sillenite-type Bi$_{12}$TiO$_{20}$ | r2SCAN | theoretical density: 8.96 g/cm³ | energy relative to the most stable decomposition products: -8 meV per atom | atomization energy per atom: 4.18 eV/atom [measured: density 9.1 g/cm³ (sillenite, single crystal, pycnometry)]
K$_3$NbO$_4$ (No. 13) | r²SCAN+rVV10 | theoretical density: 3.61 g/cm³ | energy relative to the most stable decomposition products: 57 meV per atom | atomization energy per atom: 4.99 eV/atom